First-principles data

Crystal  System  Functional  Remark  Result
amorphous SiO2 with 4.1 OH/nm²  MoF6 adsorbed on a full inhibitor layer of bis(dimethylamino)dimethylsilane (bound by SiMe2(NMe2)2 + H* → SiC4H12N* + C2H7N; 2.1 per nm²), less one molecule per cell,, 1.45 nm² surface unit cell  transition-state theory on r2SCAN+rVV10  not checked against measurements; its electronic state is in doubt; one patch of a glass that a learned potential made; the reference layer relaxed to a lower form; the slab has a lower form; with estimated vibrations  activation energy for molecular desorption from the Arrhenius equation at 400 °C 0.34 eV; lg(A/s⁻¹) for desorption of the undissociated molecule, T = 400 °C 15.3; log10 k_des (k_des in s⁻¹) for desorption of the intact molecule at 250 °C 12.0; log10 k_des (k_des in s⁻¹) for desorption of the intact molecule at 400 °C 12.7; log10 k_des (k_des in s⁻¹) for desorption of the intact molecule at 550 °C 13.2
amorphous Al2O3 with 7.2 OH/nm²  isopropoxodimethylaluminium adsorbed on a full inhibitor layer of acetic acid (bound by AcOH + OH* → C2H3O2* + H2O; 5.4 per nm²), less one molecule per cell,, 1.11 nm² surface unit cell  transition-state theory on rev-vdW-DF2//r2SCAN+rVV10  not checked against measurements; one patch of a glass that a learned potential made; the reference layer relaxed to a lower form; the slab has a lower form; with estimated vibrations  activation energy for molecular desorption from the Arrhenius equation at 250 °C 1.35 eV; log10 k_des (k_des in s⁻¹) for desorption of the intact molecule at 150 °C 5.3; log10 k_des (k_des in s⁻¹) for desorption of the intact molecule at 250 °C 8.4; log10 k_des (k_des in s⁻¹) for desorption of the intact molecule at 350 °C 10.5
amorphous MoO3 surface bearing 4.1 OH groups per square nanometer, a model of the native oxide on Mo metal  MoO2Cl2 adsorbed on a full inhibitor layer of aniline (bound by aniline + OH* → C6H6N* + H2O; 2.7 per nm²), less one molecule per cell,, 1.46 nm² surface unit cell  transition-state theory on rev-vdW-DF2//r2SCAN+rVV10  not checked against measurements; a structure isn't fully relaxed; one patch of a glass that a learned potential made; with estimated vibrations  activation energy for molecular desorption from the Arrhenius equation at 400 °C 0.87 eV; log10 k_des (k_des in s⁻¹) for desorption of the intact molecule at 250 °C 8.9; log10 k_des (k_des in s⁻¹) for desorption of the intact molecule at 400 °C 10.8; log10 k_des (k_des in s⁻¹) for desorption of the intact molecule at 550 °C 11.9
bare Mo(110)  3-hexyne adsorbed, 1.12 nm² cell  transition-state theory on rev-vdW-DF2//r2SCAN+rVV10  this method missed its lab check on desorption  activation energy for molecular desorption from the Arrhenius equation at 250 °C 4.13 eV; log10 k_des (k_des in s⁻¹) for desorption of the intact molecule at 150 °C -30.3; log10 k_des (k_des in s⁻¹) for desorption of the intact molecule at 250 °C -20.9; log10 k_des (k_des in s⁻¹) for desorption of the intact molecule at 350 °C -14.5; log10 k_des (k_des in s⁻¹) for desorption of the intact molecule at 450 °C -10.0